At the r2SCAN+rVV10 level, a Ga_Fe center in tetragonal diiron boride (#140) (1 in every 16 substituted) shows a D(E) averaged from about 0.4 eV below to about 0.4 eV above E_F of 0.462 states/eV per atom, an electron spin polarization in an energy window around E_F of -44.60 %, a total spin magnetic moment of the cell of 33.64 Bohr magnetons and a maximum local spin moment of 2.547 Bohr magnetons.

According to BEEF-vdW, a v_Y^{0} center (site 4 of 4) in Y5Ga3 (#12) (32-atom supercell) has a D(E) averaged from about 0.4 eV below to about 0.4 eV above E_F of 1.050 states/eV per atom.

According to LDA, MnCo2Sn (#225) has a D(E) averaged from about 0.4 eV below to about 0.4 eV above E_F of 0.508 states/eV per atom, an electron spin polarization in an energy window around E_F of 31.37 % and a maximum local spin moment of 2.981 Bohr magnetons. When it is measured, the ordered moment is 4 μB (L2_1, for Mn).

According to HSE06, Sr substituting for Ca in CaGa4 (I4/mmm) (1 in 9) has a D(E) averaged from about 0.4 eV below to about 0.4 eV above E_F of 0.208 states/eV per atom.

According to HSEsol, a v_C^{0} center (next to 3 Nb and 3 Ta) in ordered TiTa0.5Nb0.5C (#156) (48-atom supercell) has a D(E) averaged from about 0.4 eV below to about 0.4 eV above E_F of 0.518 states/eV per atom.

At the HSE06 level, Al substituting for Ga (5-fold site) in Ca2Ir4ZnGa3 (P-4m2) (16.7% Al) shows a D(E) averaged from about 0.4 eV below to about 0.4 eV above E_F of 0.262 states/eV per atom.

According to MS-B86bl, a Pb_Bi center in Zr6PdBi2 (#157) (1 in every 6 substituted) has a D(E) averaged from about 0.4 eV below to about 0.4 eV above E_F of 0.792 states/eV per atom.

At the LDA level, a Ti_Nb center in 1T-niobium ditelluride (1 in every 9 substituted) shows a D(E) averaged from about 0.4 eV below to about 0.4 eV above E_F of 0.623 states/eV per atom.

According to r2SCAN+rVV10, a C_i^{0} center in Sc5CSe4 (#87) (30-atom supercell) has a D(E) averaged from about 0.4 eV below to about 0.4 eV above E_F of 0.398 states/eV per atom.

According to r²SCAN, a Ca_Nb center in Cr3Si-type Nb3Pt (1 in every 24 substituted) has a D(E) averaged from about 0.4 eV below to about 0.4 eV above E_F of 0.931 states/eV per atom.

At the HSE12s level, Sn5Se5S (#12) shows a D(E) averaged from about 0.4 eV below to about 0.4 eV above E_F of 0.348 states/eV per atom.

At the PBEsol level, a Si_Co^{0} center in CoPdSi4 (#166) (24-atom supercell) shows a D(E) averaged from about 0.4 eV below to about 0.4 eV above E_F of 0.294 states/eV per atom.

At the r²SCAN level, Co6Ni7Cu (P3m1) shows a D(E) averaged from about 0.4 eV below to about 0.4 eV above E_F of 0.912 states/eV per atom, an electron spin polarization in an energy window around E_F of -71.01 % and a maximum local spin moment of 2.047 Bohr magnetons.

According to r²SCAN, Ca substituting for Ba in trigonal BaSi2 (P-3m1) (16.7% Ca) has a D(E) averaged from about 0.4 eV below to about 0.4 eV above E_F of 0.250 states/eV per atom.

At the HSE06 level, Sr5Ge3 (#140) shows a D(E) averaged from about 0.4 eV below to about 0.4 eV above E_F of 0.344 states/eV per atom.

At the HSE06 level, a Pb_In center in La4InTe3 (#139) (1 in every 4 substituted) shows a D(E) averaged from about 0.4 eV below to about 0.4 eV above E_F of 0.346 states/eV per atom.

At the OFR2 level, a Va_C^{0} center (next to 5 Ti and 1 V) in Ti5VC3N3 (#6) (24-atom supercell) shows a D(E) averaged from about 0.4 eV below to about 0.4 eV above E_F of 0.433 states/eV per atom.

According to vdW-DF3-opt2, a neutral Pd vacancy (5-fold site) in La2Pd3Zn4Al (P-4m2) (30-atom cell) has a D(E) averaged from about 0.4 eV below to about 0.4 eV above E_F of 0.565 states/eV per atom.

At the rVV10 level, a neutral C interstitial in Sr2NiCuAs2 (P-6m2) (24-atom cell) (remark: doubtful) shows a D(E) averaged from about 0.4 eV below to about 0.4 eV above E_F of 0.358 states/eV per atom.

According to PBEsol+SOC, an Ir_U^{0} center in U2IrC2 (#139) (25-atom supercell) (remark: doubtful) has a D(E) averaged from about 0.4 eV below to about 0.4 eV above E_F of 1.512 states/eV per atom, a total spin magnetic moment of the cell of 3.628 Bohr magnetons, a maximum local spin moment of 0.527 Bohr magnetons and a largest absolute orbital contribution to an atom's magnetic moment of 0.511 Bohr magnetons.

According to optB86b-vdW, W3Pt (#223) has a D(E) averaged from about 0.4 eV below to about 0.4 eV above E_F of 0.884 states/eV per atom.

At the r2SCAN-L level, a Cu_Pt center in NbRuPt2 (#123) (x_Cu = 6.25%) shows a D(E) averaged from about 0.4 eV below to about 0.4 eV above E_F of 0.570 states/eV per atom.

According to r²SCAN, a v_N^{0} center in Mn6N (#12) (28-atom supercell) has a D(E) averaged from about 0.4 eV below to about 0.4 eV above E_F of 1.133 states/eV per atom.

According to r2SCAN+rVV10, an Au_Ir center (site 2 of 2) in TiCrIr6 (#187) (1 in every 18 substituted) has a D(E) averaged from about 0.4 eV below to about 0.4 eV above E_F of 0.577 states/eV per atom.